DFT results

| Compound | Space group | Method | Result |
|---|---|---|---|
| LiAl2B2 | R-3m | r2SCAN | density 2.29 g/cm³; cohesive energy 4.32 eV/atom; states at Fermi level 0.232 per eV per atom |
| LiDyS2 | R-3m | PBEsol | density 4.95 g/cm³ |
| Lu2Co3Ir | P63/mmc | r2SCAN | density 12.94 g/cm³; energy above competing phases 22 meV/atom; cohesive energy 5.43 eV/atom; states at Fermi level 0.50 per eV per atom |
| CsBiHf2O6 | Pmc21 | PBEsol | density 9.11 g/cm³ |
| BiMnRuO6 | P312 | r2SCAN | density 6.99 g/cm³; cohesive energy 4.70 eV/atom |
| LaYIr4P4 | P4mm | r2SCAN | density 11.26 g/cm³; energy above competing phases 2 meV/atom; cohesive energy 6.12 eV/atom; states at Fermi level 0.35 per eV per atom |
| KTaF6 (potassium hexafluorotantalate) | F-43m | r2SCAN+rVV10 | density 3.92 g/cm³; energy above competing phases 81 meV/atom; cohesive energy 5.27 eV/atom |
| Ca2Ni7 | R-3m | r2SCAN | density 6.51 g/cm³; energy above competing phases -2 meV/atom; cohesive energy 4.19 eV/atom; states at Fermi level 0.71 per eV per atom |